Computed values

According to r²SCAN, a neutral Al-site vacancy (next to 1 P and 3 Sb) in ordered Ga0.5Al0.5P0.5Sb0.5 (P3m1) (supercell size: 48 atoms) (remark: doubtful) has a total magnetic moment per cell of 0.143 Bohr magnetons and a maximum local spin moment of 0.012 Bohr magnetons.
At the r2SCAN-L level, substitutional Y on the Te site in beta-TeO3 (substituted fraction x = 1/8) shows a total magnetic moment per cell of 3 Bohr magnetons and a maximum local spin moment of 0.255 Bohr magnetons.
According to SOGGA, substitutional O on the N site in a sheet of HfNAt (substituted fraction x = 1/8) (remark: doubtful) has a total magnetic moment per cell of 0.333 Bohr magnetons and a maximum local spin moment of 0.034 Bohr magnetons.
At the r²SCAN level, substitutional Fe on the Si site in wurtzite-derived ZnSiN2 (12.5% Fe doping) shows a total magnetic moment per cell of 4 Bohr magnetons and a maximum local spin moment of 3.131 Bohr magnetons.
According to HSE06, I substituting for Se in Cs4KCuO2Se (P4/mmm) (1 in 4) (remark: doubtful) has a total magnetic moment per cell of 1 Bohr magnetons.
At the HSE06 level, substitutional Mn on the In site in InN (12.5% Mn doping) shows a total magnetic moment per cell of 4 Bohr magnetons.
According to GGA-PBEsol, substitutional Er on the Gd site in orthorhombic GdScO3 (12.5% Er doping) has a total magnetic moment per cell of 52 Bohr magnetons and a maximum local spin moment of 6.774 Bohr magnetons.
According to rSCAN, a neutral I-site vacancy (site 1 of 3) in Rb2CoI4 (P2_1/m) (supercell size: 28 atoms) has a total magnetic moment per cell of 11 Bohr magnetons and a maximum local spin moment of 2.451 Bohr magnetons.
At the r²SCAN level, neutral Co on the Sn site in CoPt9Sn2 (P4/mmm) (supercell size: 24 atoms) (remark: not the ground state; doubtful) shows a total magnetic moment per cell of 10.79 Bohr magnetons.
According to r²SCAN, substitutional Mn on the Ni site (site 1 of 2) in α-NiMoO4 (substituted fraction x = 1/4) has a total magnetic moment per cell of 11.01 Bohr magnetons and a maximum local spin moment of 4.352 Bohr magnetons.
At the LDA level, substitutional Bi on the Sn site in RbCrSnSe4 (Pm) (substituted fraction x = 1/4) shows a total magnetic moment per cell of 11 Bohr magnetons and a maximum local spin moment of 3.035 Bohr magnetons.
According to LDA, a neutral Zn-site vacancy in ordered Cs2Cd0.5Zn0.5Pb (C2/m) (supercell size: 32 atoms) has a total magnetic moment per cell of 0.001 Bohr magnetons and a maximum local spin moment of 0.000 Bohr magnetons.
At the MS-PBEl level, substitutional S on the O site (site 1 of 3) in FeSeO3F (P2_1/c) (substituted fraction x = 1/24) (remark: not the ground state) shows a total magnetic moment per cell of 40 Bohr magnetons and a maximum local spin moment of 4.162 Bohr magnetons.
At the r²SCAN level, a neutral Mg vacancy in MgHfO3 (R-3) (70-atom cell) shows a total magnetic moment per cell of 2 Bohr magnetons and a maximum local spin moment of 0.385 Bohr magnetons.
At the r²SCAN level, neutral Cu on the Ni site in NiCu2 (P-3m1) (supercell size: 27 atoms) (remark: doubtful) shows a total magnetic moment per cell of 2.936 Bohr magnetons.
According to r²SCAN, substitutional In on the Si site in hafnon (HfSiO4) (substituted fraction x = 1/8) has a total magnetic moment per cell of 0.986 Bohr magnetons and a maximum local spin moment of 0.099 Bohr magnetons.
At the r2SCAN+D3(BJ)-ATM level, substitutional Ti on the Nb site in LiNbTe2 (P6_3/mmc) (substituted fraction x = 1/8) (remark: doubtful) shows a total magnetic moment per cell of 0.218 Bohr magnetons and a maximum local spin moment of 0.118 Bohr magnetons.
According to TASK, Sn substituting for Nb in NbPO5 (P4/nmm) (1 in 4) has a total magnetic moment per cell of 1 Bohr magnetons and a maximum local spin moment of 0.482 Bohr magnetons.
At the GGA-PBEsol level, neutral vanadium on the Fe site in VCrFeSi (F-43m) (supercell size: 32 atoms) (remark: doubtful) shows a total magnetic moment per cell of 2.753 Bohr magnetons.
According to r2SCAN+rVV10, Pb substituting for Ga in Ag2Ga2S3Te (C2) (1 in 8) has a total magnetic moment per cell of 1 Bohr magnetons and a maximum local spin moment of 0.155 Bohr magnetons.
According to TASK, a neutral Cu interstitial in ordered In0.2Al0.8As0.8Sb0.2 (R3m) (supercell size: 40 atoms) (remark: doubtful: the moment doesn't fit the electron count, so bands are partly filled on this k-mesh) has a total magnetic moment per cell of 0.571 Bohr magnetons and a maximum local spin moment of 0.100 Bohr magnetons.
According to r²SCAN, substitutional Ag on the Fe site in Fe2P2O7 (C2/m) (substituted fraction x = 1/6) has a total magnetic moment per cell of 21 Bohr magnetons and a maximum local spin moment of 3.839 Bohr magnetons.
At the PBEsol+SOC level, neutral Mg on the Ge site in MgAl2GeN4 (Pm) (supercell size: 32 atoms) shows a total magnetic moment per cell of 1.999 Bohr magnetons, a maximum local spin moment of 0.586 Bohr magnetons and a max. abs. orbital moment on a single atom of 0.002 Bohr magnetons.
At the GGA-PBEsol level, substitutional Ce on the Ca site in cubic CaSiO3 perovskite (substituted fraction x = 1/8) (remark: doubtful) shows a total magnetic moment per cell of 1.458 Bohr magnetons and a maximum local spin moment of 1.187 Bohr magnetons.
At the r²SCAN level, a neutral Li interstitial in PbVAsO6 (P312) (supercell size: 27 atoms) shows a total magnetic moment per cell of 1 Bohr magnetons and a maximum local spin moment of 0.312 Bohr magnetons.
At the TASK level, substitutional Sb on the Si site (site 2 of 2) in LuSi2NbO8 (I-4) (substituted fraction x = 1/8) shows a total magnetic moment per cell of 1.001 Bohr magnetons and a maximum local spin moment of 0.227 Bohr magnetons.
According to r²SCAN, Pt substituting for Mn in NaMnSi2O6 (C2/c) (1 in 4) has a total magnetic moment per cell of 13 Bohr magnetons and a maximum local spin moment of 4.090 Bohr magnetons.
At the rVV10 level, substitutional Sb on the Pb site in HPb2PF10 (P-1) (substituted fraction x = 1/4) shows a total magnetic moment per cell of 1 Bohr magnetons.
At the r²SCAN level, substitutional Ta on the Sn site in chalcopyrite ZnSnSb2 (substituted fraction x = 1/8) shows a total magnetic moment per cell of 1 Bohr magnetons and a maximum local spin moment of 0.641 Bohr magnetons.
At the MVS level, O substituting for F in PrSF (P4/nmm) (12.5% O) shows a total magnetic moment per cell of 15 Bohr magnetons and a maximum local spin moment of 1.805 Bohr magnetons.
At the r²SCAN level, neutral Fe on the Sn site in ZrRuFeSn (F-43m) (supercell size: 32 atoms) (remark: doubtful: the moment doesn't fit the electron count, so bands are partly filled on this k-mesh) shows a total magnetic moment per cell of 4.918 Bohr magnetons and a maximum local spin moment of 3.374 Bohr magnetons.
At the WC level, substitutional F on the O site (site 5 of 12) in RbHSeO4 (P1) (8.33% F doping) (remark: doubtful: the run may have ended in a false, metastable or unconverged electronic or spin state) shows a total magnetic moment per cell of 0.200 Bohr magnetons and a maximum local spin moment of 0.022 Bohr magnetons.